Computed values

Formula	Space group	Theory	Remark	Mean electron effective mass [m_e]
SbAs3N4O4	No. 1	GGA-PBEsol	-	0.52
AlInSc2N4	No. 160	TASK	-	0.51
ZnCu2GeS3Te	No. 8	HISS+SOC	doubtful	0.20
TaYBa2O6	No. 12	DFT-LDA	-	0.64
AlInBP3	No. 8	DFT-LDA	-	0.34
Al3InSb2As2	No. 8	r²SCAN	-	0.11
Cd2SrH6	No. 162	GGA-PBEsol	-	0.47
Al2Be2Si2P5N	No. 1	r²SCAN	-	0.48
AlKGeO4	No. 82	HSE	-	0.47
GaAlNSb	Cc	DFT-LDA	-	0.09
TaAlSr2O6	No. 12	r²SCAN	doubtful	0.84
GaHg2AgSe2S2	No. 42	r²SCAN+D3(BJ)	-	0.05
AgBSe2	Cc	r²SCAN+D3(BJ)	-	0.64
BaLi2Se2	No. 139	r²SCAN	doubtful	0.50
Al3GaIn4P8	No. 119	TASK	-	0.29
GaB2N2P	I-4m2	r²SCAN	doubtful	0.47